Computed values

At the r²SCAN level, K2LiCoH6 in P-3m1 shows a formation energy of -0.38 eV per atom.
According to r²SCAN, La2Pt3Ga in Fmmm has a formation energy of -1.13 eV per atom.